Crystal  Space group  Functional  Highest principal refractive index at 1550 nm
AgGeAsSe3  Cc  r2SCAN with the gap of HSE06, with independent particles  3.59